First-principles data

With vdW-DF3-opt1, we obtain for SrLa2Hg3 (P4/mmm) (+1.5% shear strain between [100] and [001]) a density of states within about 0.2 eV of the Fermi energy of 1.011 states/eV per atom, an energy difference ΔE with respect to the unstrained lattice of 0.515 meV/atom and a shear stress τ of 0.379 GPa.
With TM, we obtain for orthorhombic Pd$_4$Ge (Cmmm) a density of states within about 0.2 eV of the Fermi energy of 0.441 states/eV per atom.
Calculations on Ta4V3 (P6/mmm) with hybrid DFT (HSE06) yield a density of states within about 0.2 eV of the Fermi energy of 0.677 states/eV per atom.
With AM05, we obtain for MoNi4 (I4/m) a density of states within about 0.2 eV of the Fermi energy of 1.040 states/eV per atom.
Calculations on MoSi2-type Ti$_2$Pd (I4/mmm) with BEEF-vdW yield a density of states within about 0.2 eV of the Fermi energy of 0.695 states/eV per atom and an average electron speed at the Fermi level of 3.838 10⁵ m/s.
Calculations on CrMn2Ni (Fm-3m) (+2.4% biaxial strain in the (001) plane) with DFT (LDA) (remark: doubtful) yield a density of states within about 0.2 eV of the Fermi energy of 1.377 states/eV per atom, an average electron speed at the Fermi level of 1.833 10⁵ m/s, a spin polarisation in the vicinity of the Fermi level of -41.71 %, a maximum spin magnetic moment on a single atom of 1.882 Bohr magnetons, an energy difference ΔE with respect to the unstrained lattice of 6.670 meV/atom and an average in-plane stress (σ$_{xx}$ + σ$_{yy}$)/2 (tensile > 0) of 4.797 GPa.
With rMS-RPBEl, we obtain for tetragonal PtAu$_2$Zn (P4/mmm) (in the NiAu$_2$Zn lattice) a density of states within about 0.2 eV of the Fermi energy of 0.225 states/eV per atom.
Calculations on Hf3AuAl3Si2 (P-62m) with optB88-vdW yield a density of states within about 0.2 eV of the Fermi energy of 0.515 states/eV per atom.
Calculations on tetragonal W$_4$Cu (I4/mmm) with DFT (PBEsol) yield a density of states within about 0.2 eV of the Fermi energy of 0.883 states/eV per atom, a Hill shear modulus of 111.0 GPa, a VRH Young's modulus of 294.8 GPa, a C$_{11}$ of 400.1 GPa, a C$_{12}$ of 245.2 GPa and a C$_{13}$ of 208.2 GPa.
With DFT (r2SCAN), we obtain for tetragonal PtRhIn$_2$ (P4/mmm) a density of states within about 0.2 eV of the Fermi energy of 0.371 states/eV per atom, a Drude ħω_p (rms average over x, y and z) of 6.374 eV, an intraband plasma frequency ω$_p$ (E ∥ ab) of 5.229 eV, a c-axis unscreened plasma energy of 8.197 eV, a product of resistivity and electron mean free path, averaged over directions of 12.08 10⁻¹⁶ Ω m² and a ρλ figure of merit for basal-plane transport of 17.48 10⁻¹⁶ Ω m².
Calculations on Y6Al2N (Fm-3m) with optB88-vdW yield a density of states within about 0.2 eV of the Fermi energy of 0.741 states/eV per atom.
With hybrid DFT (HSE06), we obtain for tetragonal MgPtAl$_5$ (P4/mmm) (remark: doubtful: the k-mesh, or the interpolation on it, may be too coarse) a density of states within about 0.2 eV of the Fermi energy of 0.323 states/eV per atom.
With r2SCAN+D3(BJ)-ATM, we obtain for hexagonal Ta$_2$W$_3$N$_5$ (P$\bar{6}$m2) a density of states within about 0.2 eV of the Fermi energy of 0.377 states/eV per atom.
With LDA (VWN), we obtain for 1T-TaSe$_2$ (ε_[11$\bar{2}$0] = +1.6%, uniaxial) a density of states within about 0.2 eV of the Fermi energy of 0.560 states/eV per atom and an average electron speed at the Fermi level of 4.901 10⁵ m/s.
Calculations on Zr2WSi6 (C222) with vdW-DF2 yield a density of states within about 0.2 eV of the Fermi energy of 0.242 states/eV per atom.
With r2SCAN+rVV10, we obtain for orthorhombic Mo$_2$PtNi (Cmmm) a density of states within about 0.2 eV of the Fermi energy of 0.834 states/eV per atom and an average electron speed at the Fermi level of 3.635 10⁵ m/s.
Calculations on rhombohedral Ta$_2$MoN$_3$ (R32) with DFT (PBEsol) yield a density of states within about 0.2 eV of the Fermi energy of 0.384 states/eV per atom.
With r2SCAN+SOC, we obtain for tetragonal Zr$_4$AgGa (I422) (ε_[100] = -0.8%, uniaxial) a density of states within about 0.2 eV of the Fermi energy of 1.040 states/eV per atom.
With DFT (LDA), we obtain for tetragonal NbVMo$_2$ (P4/mmm) a density of states within about 0.2 eV of the Fermi energy of 0.684 states/eV per atom and an average electron speed at the Fermi level of 6.702 10⁵ m/s.
With hybrid DFT (HSE06), we obtain for orthorhombic La$_2$ScGe$_2$ (Immm) a density of states within about 0.2 eV of the Fermi energy of 0.622 states/eV per atom.
Calculations on hexagonal Mo$_3$AsP$_2$ (P$\bar{6}$m2) with hybrid DFT (HSE06) yield a density of states within about 0.2 eV of the Fermi energy of 0.311 states/eV per atom, a Hill shear modulus of 148.1 GPa, a VRH Young's modulus of 367.8 GPa, a C$_{11}$ of 369.2 GPa, a C$_{12}$ of 128.1 GPa and a C$_{13}$ of 166.3 GPa.
With SCAN, we obtain for alpha-Ti a density of states within about 0.2 eV of the Fermi energy of 0.966 states/eV per atom and an average electron speed at the Fermi level of 2.929 10⁵ m/s.
Calculations on tetragonal VGeAs (I4mm) with optB88-vdW yield a density of states within about 0.2 eV of the Fermi energy of 0.639 states/eV per atom and an average electron speed at the Fermi level of 3.227 10⁵ m/s.
With DFT (r2SCAN), we obtain for hexagonal W$_4$GaC$_2$As (P$\bar{6}$m2) a density of states within about 0.2 eV of the Fermi energy of 0.524 states/eV per atom.